First-principles data

indium gallium aluminum phosphide (In₃GaAl₂P₆) (P1) by PBE → hole eff. mass (directional harmonic avg.) 0.226 mₑ, excess enthalpy over a mechanical mixture of Imm2 Ga₂AlP₃ and Imm2 In₂AlP₃ 6.461 meV atom⁻¹